Computed values

Within scalar-relativistic r2SCAN, a pair of neutral Mn and Co atoms in vacuum (lowest electronic state found, the interaction energy over the bare nuclei's repulsion) (remark: not checked against measurements; r2SCAN's free Co atom has a configuration that isn't the lowest in CCSD(T)) is found to have a screening function (0.8 Å apart) of 0.0143, a screening function (0.9 Å apart) of 0.00939, a screening function (1 Å apart) of 0.00601, a screening function (1.1 Å apart) of 0.00376, a screening function (1.2 Å apart) of 0.00234 and a screening function (1.3 Å apart) of 0.00148.
a pair of neutral Na and Sb atoms in vacuum (lowest electronic state found, the interaction energy over the bare nuclei's repulsion) was studied in scalar-relativistic r2SCAN (remark: not checked against measurements), where its screening function (1.8 Å apart) equals 0.00110, its screening function (2 Å apart) equals 0.000543, its screening function (2.2 Å apart) equals 0.000133, its screening function (2.4 Å apart) equals -0.000160 and its screening function (2.6 Å apart) equals -0.000338.